| Crystal | Space group | Case | Functional | DOS within ~0.2 eV of EF [states/eV per atom] |
|---|---|---|---|---|
| HfCoNiSi₂ (010) | C2/m | 3.7 Å thick film | GGA-PBEsol | 0.598 |
| CuAl₄ (001) | Immm | 7.0 Å thick film | GGA-PBEsol | 0.427 |